Simulation summary

With rev-vdW-DF2, we obtain for the surface step CH2CCH(CH2)O* + O* → CH2CH(O)CCH* + OH* on the (100) face of rhodium (remark: this method missed its lab check; a lower path, on which other bonds change too, may exist) an ETS − EIS, with the reactants adsorbed separately as the initial state of 1.09 eV.

With RPBE//rev-vdW-DF2, we obtain for the reaction Ir(CH2CHCHCH2)(Cp)* + O* → Ir(cyclo[CCHCHCHCH])(CH2CHCHCH2)* + OH* on Ir(100) an ETS − EIS, with the reactants adsorbed separately as the initial state of 0.36 eV.